crystal  space group  system  functional  remark  average volume per atom [Å3/atom]
TeSe₂  C2, #5  +0.8% uniaxial strain parallel to [010]  rVV10  doubtful: it relaxed to a cell whose proportions differ from the given one's by over 8%  29